formula & symmetry & system & method & remark & result \\
\hline
Cd3Cu & Pmm2 & - & GGA-PBEsol & - & ν (Hill average) 0.332; speed of sound (longitudinal, polycrystalline) 3.651 km/s; isotropic aggregate V$_{S}$ 1.831 km/s; Θ$_{D}$ (elastic) 233.7 K \\
HfTiMoNi & F-43m & - & r²SCAN & - & formation enthalpy -0.23 eV per atom \\
TiNbTa4 & F-43m & - & GGA-PBEsol & - & ν (Hill average) 0.382; speed of sound (longitudinal, polycrystalline) 4.287 km/s; isotropic aggregate V$_{S}$ 1.872 km/s; Θ$_{D}$ (elastic) 238.6 K \\
Nb2AuC & R-3m & - & DFT-LDA & - & D(E) averaged from about 0.2 eV below to about 0.2 eV above E$_{F}$ 0.488 states/eV per atom; average band velocity magnitude at E$_{F}$ 4.838 10⁵ m/s \\
YScIn & P4/nmm & - & PET-OMAD-S (machine-learned potential) & - & compression modulus 57 GPa \\
ScInW$_{2}$O$_{8}$ & P-3m1 & at a pressure of 4 GPa & MACE-MPA-0 (machine-learned potential) & - & volume 17.4 Å³/atom \\
LaNi3Zn2 & Cmmm & - & GGA-PBEsol & - & formation enthalpy -0.35 eV per atom \\
Zr2Co2Ag & Immm & +1.5% biaxial strain in the (001) plane, other dimensions held & r²SCAN & - & D(E) averaged from about 0.2 eV below to about 0.2 eV above E$_{F}$ 0.560 states/eV per atom; spin polarization around the Fermi energy -3.09 %; maximum local spin moment 1.010 μ_B; strain-induced change in total energy 7.209 meV atom⁻¹; half-trace of the in-plane stress tensor (compression negative) 4.474 GPa \\
MgGeN$_{2}$ & R3m & - & HLE17 & doubtful & hole effective mass (harmonic mean over directions) 0.614 mₑ \\
Cu$_{5}$In & C2/m & - & PET-OMat-S (machine-learned potential) & - & volume 13.5 Å³/atom \\
ZrTaIr$_{6}$ & P4/mmm & - & r²SCAN & - & volume 15.1 Å³/atom \\
Rb$_{2}$NaLiZn$_{2}$Se$_{4}$ & C222 & - & r²SCAN & - & volume 25.7 Å³/atom \\